Calculated properties

p(2×2) asymmetric-dimer reconstruction of clean Si(100), surface Si atom (bonded to 4 Si, and to Ti of the adsorbate; 1.6 Å below the adsorbate-free surface's top heavy atom) beside reacted TiI4 (split into I3Ti (on Si) and I (on Si)), adsorbed at an areal density of 0.85/nm² by r2SCAN+rVV10 (remark: other products may be lower) → d_min(Si–Si) 2.33 Å, longest Si–Si bond length 2.37 Å, silicon–titanium bond distance to the adsorbate 2.98 Å